1. amorphous oxide of In and Zn in the atomic ratio 2:1, Zn atom (bonded to 4 O at 1.96 to 2.07 Å), defect-free quenched configuration #1: r2SCAN (remark: such values missed their lab check; a learned potential made the glass) nuclear quadrupole coupling constant C_Q of ⁶⁷Zn 19.8 MHz, asymmetry parameter η of the electric field gradient tensor 0.88
2. amorphous oxide of In and Zn in the atomic ratio 1:1, Zn atom (neighbours O at 1.97, 1.99, 2.17 and 2.24 Å; H at 1.68 Å; nearest metal Zn at 2.83 Å; 1.68 Å from the defect) at interstitial H (charge -1; as H on metal; nearest metals Zn at 1.7 Å, In at 1.8 Å, Zn at 2.7 Å, Zn at 2.8 Å and Zn at 2.8 Å): HSE06 on r²SCAN geometries (remark: such values missed their lab check; a learned potential made the glass; usually not the lowest form at this charge) nuclear quadrupole coupling constant C_Q of ⁶⁷Zn -21.8 MHz, asymmetry parameter η of the electric field gradient tensor 0.72
3. low-density a-InGaZnO4 (ρ = 5.53 g/cm³), Zn atom (bonded to 4 O; 3.57 Å from the defect) at an O vacancy holding one H (charge +1; as H on metal; the missing O was bonded to 1 In and 2 Zn; nearest metals Zn at 1.5 Å, Zn at 1.6 Å, In at 2.5 Å, Ga at 2.9 Å and Zn at 3.4 Å): LAK on r²SCAN geometries (remark: such values missed their lab check; a learned potential made the glass) nuclear quadrupole coupling constant C_Q of ⁶⁷Zn 25.8 MHz
4. a-InGaZnO (In:Ga:Zn = 1:1:4), Zn atom (bonded to 4 O at 1.92 to 2.03 Å), defect-free quenched configuration #4: LAK on r²SCAN geometries (remark: such values missed their lab check; a learned potential made the glass) nuclear quadrupole coupling constant C_Q of ⁶⁷Zn 21.5 MHz
5. amorphous oxide of In and Zn in the atomic ratio 1:2, Zn atom (bonded to 4 O at 1.85 to 2.05 Å), defect-free quenched configuration #2: HSE06 on r²SCAN geometries (remark: such values missed their lab check; a learned potential made the glass) nuclear quadrupole coupling constant C_Q of ⁶⁷Zn -30.7 MHz
6. amorphous In-Zn oxide (In:Zn = 1:5), Zn atom (bonded to 4 O at 1.90 to 2.00 Å), defect-free, quenched sample 1: r2SCAN (remark: such values missed their lab check; a learned potential made the glass) nuclear quadrupole coupling constant C_Q of ⁶⁷Zn -15.8 MHz, asymmetry parameter η of the electric field gradient tensor 0.71
7. amorphous oxide of In and Zn in the atomic ratio 1:3, Zn atom (bonded to 4 O; 3.93 Å from the defect) at an O vacancy holding one H (charge -1; as H on metal; the missing O was bonded to 1 In and 3 Zn; nearest metals In at 1.4 Å, Zn at 1.8 Å, Zn at 2.1 Å, Zn at 2.7 Å and Zn at 3.3 Å): r2SCAN (remark: such values missed their lab check; a learned potential made the glass; it may ionize in a larger cell; metals trap two of the electrons, and in HSE06 such forms are almost never as stable as charge +1) nuclear quadrupole coupling constant C_Q of ⁶⁷Zn 16.0 MHz, asymmetry parameter η of the electric field gradient tensor 0.46
8. a-InGaZnO (In:Ga:Zn = 2:1:1), Zn atom (bonded to 5 O; to 4 O without the defect; 2.99 Å from the defect) at an O vacancy (charge +2; the missing O was bonded to 2 In and 1 Ga; nearest metals In at 2.2 Å, Ga at 2.7 Å, Zn at 2.7 Å, In at 2.7 Å and Zn at 3.0 Å): LAK on r²SCAN geometries (remark: such values missed their lab check; a learned potential made the glass) nuclear quadrupole coupling constant C_Q of ⁶⁷Zn 22.9 MHz